HfRuSb (F-43m), r2SCAN structure by HSE -> ballistic conductance per area (across the (001) plane) 0.713 ×10¹⁵ S/m², ballistic conductance per area (across the (110) plane) 0.694 ×10¹⁵ S/m², ballistic conductance per area (across the (111) plane) 0.684 ×10¹⁵ S/m²
Mg2Ga5 (I4/mmm), r2SCAN structure by r2SCAN + spin-orbit coupling -> ballistic conductance per area (across the (001) plane) 0.286 ×10¹⁵ S/m², ballistic conductance per area (across the (100) plane) 0.424 ×10¹⁵ S/m², ballistic conductance per area (across the (110) plane) 0.415 ×10¹⁵ S/m², ballistic conductance per area (across the (101) plane) 0.351 ×10¹⁵ S/m², ballistic conductance per area (across the (111) plane) 0.373 ×10¹⁵ S/m²
Hf2PbC MAX phase, r2SCAN structure by r2SCAN + spin-orbit coupling -> ballistic conductance per area (across the (0001) plane) 0.193 ×10¹⁵ S/m², ballistic conductance per area (across the (10-10) plane) 0.632 ×10¹⁵ S/m², ballistic conductance per area (across the (11-20) plane) 0.638 ×10¹⁵ S/m², ballistic conductance per area (across the (10-11) plane) 0.624 ×10¹⁵ S/m²
NiRhP (P-62m), r2SCAN structure by LAK -> ballistic conductance per area (across the (0001) plane) 0.394 ×10¹⁵ S/m², ballistic conductance per area (across the (10-10) plane) 0.400 ×10¹⁵ S/m², ballistic conductance per area (across the (11-20) plane) 0.402 ×10¹⁵ S/m², ballistic conductance per area (across the (10-11) plane) 0.396 ×10¹⁵ S/m²
W3CoB3 (Cmcm), r2SCAN structure, axes a < b < c by LAK -> ballistic conductance per area (across the (111) plane) 0.431 ×10¹⁵ S/m²
Pd2In3 (P-3m1), r2SCAN structure by LAK -> ballistic conductance per area (across the (0001) plane) 0.418 ×10¹⁵ S/m², ballistic conductance per area (across the (10-10) plane) 0.532 ×10¹⁵ S/m², ballistic conductance per area (across the (11-20) plane) 0.518 ×10¹⁵ S/m², ballistic conductance per area (across the (10-11) plane) 0.509 ×10¹⁵ S/m²
β-ZrSi by TASK (remark: not checked against measurements) -> ballistic conductance per area (across the (111) plane) 0.310 ×10¹⁵ S/m², ballistic conductance per area (mean over all planes) 0.317 ×10¹⁵ S/m²
B2 ZrRu (Pm-3m), r2SCAN structure by r2SCAN + spin-orbit coupling -> ballistic conductance per area (across the (001) plane) 0.431 ×10¹⁵ S/m², ballistic conductance per area (across the (110) plane) 0.427 ×10¹⁵ S/m², ballistic conductance per area (across the (111) plane) 0.425 ×10¹⁵ S/m²
Hf2Si (I4/mcm) by RPBE (remark: not checked against measurements) -> ballistic conductance per area (across the (001) plane) 0.538 ×10¹⁵ S/m², ballistic conductance per area (across the (100) plane) 0.275 ×10¹⁵ S/m², ballistic conductance per area (across the (110) plane) 0.270 ×10¹⁵ S/m², ballistic conductance per area (across the (101) plane) 0.470 ×10¹⁵ S/m², ballistic conductance per area (across the (111) plane) 0.426 ×10¹⁵ S/m², ballistic conductance per area (mean over all planes) 0.384 ×10¹⁵ S/m²
pyrite-type CuTe2, r2SCAN structure by r²SCAN -> ballistic conductance per area (across the (001) plane) 0.368 ×10¹⁵ S/m², ballistic conductance per area (across the (110) plane) 0.371 ×10¹⁵ S/m², ballistic conductance per area (across the (111) plane) 0.377 ×10¹⁵ S/m²
Hf3Nb2Ga3 (P6_3/mcm), r2SCAN structure by r2SCAN + spin-orbit coupling -> ballistic conductance per area (across the (0001) plane) 0.252 ×10¹⁵ S/m², ballistic conductance per area (across the (10-10) plane) 0.206 ×10¹⁵ S/m², ballistic conductance per area (across the (11-20) plane) 0.210 ×10¹⁵ S/m², ballistic conductance per area (across the (10-11) plane) 0.255 ×10¹⁵ S/m²
Ca2Pt2Cd (Immm), r2SCAN structure, axes a < b < c by GGA-PBEsol -> ballistic conductance per area (across the (001) plane) 0.368 ×10¹⁵ S/m², ballistic conductance per area (across the (100) plane) 0.569 ×10¹⁵ S/m², ballistic conductance per area (across the (010) plane) 0.538 ×10¹⁵ S/m², ballistic conductance per area (across the (110) plane) 0.572 ×10¹⁵ S/m², ballistic conductance per area (across the (101) plane) 0.566 ×10¹⁵ S/m², ballistic conductance per area (across the (011) plane) 0.504 ×10¹⁵ S/m²